Calculated properties

PdP₂O₆ in No. 53 (+3% axial strain in the [100] direction) was studied in r²SCANh, where its calculated smallest direct gap equals 3.224 eV.
Within r²SCAN, SrBi2Al2O7 in R32 is found to have a calculated smallest direct gap of 3.887 eV.